First-principles data

formula, space group, method, mixing energy relative to InP and GaP in the F-43m structure [meV/atom]
luzonite-type Ga3InP4, "P-43m, no. 215", PBEsol, 20.48
CuAu-ordered GaInP2, "P-4m2, no. 115", PBEsol, 24.18